[DFT-HSE06] HfZrO4 [Pc], W on Hf's site, polar orthorhombic phase, Hf and Zr in alternate (001) planes, charge -2, spin 1, about C1 symmetry, nucleus: Zr with 7 O at 2.04 to 2.27 Å, 3.42 Å from the atom with the most spin (remark: hardly checked against measurements for such a metal; this charge is never the stable one; the isotropic part lacks core polarization): Zr-91 spin-dipolar hyperfine constant A_dip (A∥ = A_iso + 2A_dip) = 0.46 MHz